rhombohedral Ca-La compound Ca4La (R-3m, no. 166), neutral Ca vacancy (VCa) (next to 9 Ca and 3 La), 35-site supercell by DFT (r2SCAN) => DOS near EF (about ±0.4 eV) 1.275 states/eV per atom
orthorhombic Y2CoNi3As4 (yttrium cobalt nickel arsenide) (C222, no. 21), Sn incorporated on the As sublattice (SnAs) (site 3 of 3), site fraction 1/12 by DFT-PBEsol (remark: doubtful: it relaxed to a cell whose proportions differ from the given one's by over 8%) => DOS near EF (about ±0.4 eV) 0.549 states/eV per atom, spin polarization near EF -11.47 %, total spin moment ms of the cell 1.547 Bohr magnetons, largest on-site spin moment 0.560 Bohr magnetons
blue gold (AuIn2), Lu incorporated on the In sublattice (LuIn), site fraction 1/16 by PBEsol+U+SOC => DOS near EF (about ±0.4 eV) 0.354 states/eV per atom
cubic Ni3AuO (nickel gold oxide) (Pm-3m, no. 221), Cl incorporated on the O sublattice (ClO), site fraction 1/7 by SOGGA => DOS near EF (about ±0.4 eV) 1.382 states/eV per atom
cubic manganese aluminum (MnAl) (Pm-3m, no. 221), In incorporated on the Mn sublattice (InMn), site fraction 1/16 by HISS => DOS near EF (about ±0.4 eV) 0.312 states/eV per atom, spin polarization near EF -36.04 %, largest on-site spin moment 4.211 Bohr magnetons
orthorhombic Ba-Ag-Zn compound Ba4AgZn3 (Pmm2, no. 25) by HISS => DOS near EF (about ±0.4 eV) 0.798 states/eV per atom
tetragonal Sr2MgPd4Sb3 (strontium magnesium palladium antimonide) (P-4m2, no. 115), neutral Sb vacancy (VSb) (4-fold site), 30-site supercell by DFT (r2SCAN) (remark: doubtful: the cell's symmetry or starting geometry may have kept it from a lower structure) => DOS near EF (about ±0.4 eV) 0.488 states/eV per atom
tetragonal Mn-Au-In compound MnAu5In (P4/mmm, no. 123), neutral In vacancy (VIn), 28-site supercell by DFT (r2SCAN) => DOS near EF (about ±0.4 eV) 0.365 states/eV per atom, total spin moment ms of the cell 18.73 Bohr magnetons, largest on-site spin moment 4.480 Bohr magnetons
tetragonal Sr-Mg-In compound Sr2MgIn7 (P-4m2, no. 115), neutral C interstitial (C_i), 30-site supercell by DFT (r2SCAN) => DOS near EF (about ±0.4 eV) 0.303 states/eV per atom
TiPdGe (P31m), V substituting for Ti, 1 in 9 by hybrid DFT (HSE06) => DOS near EF (about ±0.4 eV) 0.383 states/eV per atom
BaSrPt2Ga2 (P-3m1), La substituting for Ba, 1 in 4 by SOGGA => DOS near EF (about ±0.4 eV) 0.637 states/eV per atom
trigonal Ir-Rh-Al compound Ir3RhAl6 (P3m1, no. 156), neutral Ir vacancy (VIr) (site 2 of 3), 30-site supercell by vdW-DF2 => DOS near EF (about ±0.4 eV) 0.468 states/eV per atom
ZrTi2MoZn2 (Cmmm) by N12 => DOS near EF (about ±0.4 eV) 0.846 states/eV per atom, E_mix (ref. Ti3MoZn2 and Zr3MoZn2, both Cmmm) 35.82 meV atom⁻¹
rhombohedral HfNb3WC5 (hafnium niobium tungsten carbide) (R3m, no. 160) by r2SCAN+SOC => DOS near EF (about ±0.4 eV) 0.310 states/eV per atom
W3SnS7Se (P3m1), neutral F interstitial, 36-atom cell by hybrid DFT (HSE06) => DOS near EF (about ±0.4 eV) 0.100 states/eV per atom
tetragonal Ca-Y-Cu compound Ca2YCu2 (P4/mbm, no. 127), Co incorporated on the Cu sublattice (CoCu), site fraction 1/12 by vdW-DF-C09 => DOS near EF (about ±0.4 eV) 0.793 states/eV per atom